Simulation summary

Y3Ni2Zn (No. 123), neutral point defect v_Ni, 24-atom cell, from the pure elements | PET-OMat-S (machine-learned potential) | formation energy 1.1 eV
half-Heusler HfRhAs (No. 216), neutral point defect Rh_i, 24-atom cell, from the pure elements | PET-OMat-S (machine-learned potential) | formation energy 1.3 eV
Nb5TiC6 (No. 12), neutral point defect v_C (site 2 of 2), 36-atom cell, from the pure elements | PET-MAD-S 1.6 (machine-learned potential) | formation energy 0.4 eV
In4Al3P7 (No. 160), neutral point defect v_Al (site 2 of 3), 42-atom cell, from the pure elements | HSE06 hybrid DFT (remark: doubtful: it includes the strain energy of another functional's geometry) | formation energy 4.9 eV
K5AuO2Te (No. 123), neutral point defect v_Te, 36-atom cell, from the pure elements | HSE06 hybrid DFT (remark: doubtful: it includes the strain energy of another functional's geometry) | formation energy 4.2 eV
Sr2RhPt3Si4 (No. 115), neutral point defect Rh_i, 30-atom cell, from the pure elements | BEEF-vdW (remark: doubtful: it includes the strain energy of another functional's geometry) | formation energy 2.2 eV
InGa4Al2As7 (R3m), neutral Ga vacancy (site 3 of 4), 42-atom cell, from the pure elements | SevenNet-0 (machine-learned potential) | formation energy 2.2 eV
SrMg6Zn4 (P-6m2), neutral Zn vacancy (8-fold site), 33-atom cell, from the pure elements | optB88-vdW (remark: doubtful: it includes the strain energy of another functional's geometry) | formation energy 1.1 eV
K2CdSn (No. 63), neutral point defect v_Sn, 32-atom cell, from the pure elements | r2SCAN meta-GGA (remark: doubtful) | formation energy 1.8 eV
Ga2Al4As3Sb3 (Pm), neutral Al vacancy (site 3 of 4), 24-atom cell, from the pure elements | r2SCAN+D3(BJ)-ATM (remark: doubtful) | formation energy 2.4 eV
HfMnIrRh (No. 216), neutral point defect Rh_Mn, 32-atom cell, from the pure elements | r2SCAN meta-GGA | formation energy 1.6 eV
Mg4La2NiAu (No. 38), neutral point defect La_i, 32-atom cell, from the pure elements | r2SCAN meta-GGA | formation energy 2.5 eV
Mg2Cu (Fddd), neutral Cu-on-Mg antisite (site 2 of 2), 36-atom cell, Cu-rich | BLYP (remark: doubtful: it includes the strain energy of another functional's geometry) | formation energy 0.0 eV
Cs2ThBr5I (No. 107), neutral point defect I_Br (5-fold site), 36-atom cell, from the pure elements | PET-OMat-S (machine-learned potential) | formation energy 0.6 eV
Ti2Al5 (I4/mmm), neutral Al interstitial, 35-atom cell, Ti-rich | r2SCAN meta-GGA | formation energy 3.2 eV
AlSbSe4 (No. 12), neutral point defect Sb_Se (next to 1 Al and 2 Sb), 36-atom cell, from the pure elements | r2SCAN+D3(BJ) (remark: doubtful: it includes the strain energy of another functional's geometry) | formation energy -0.8 eV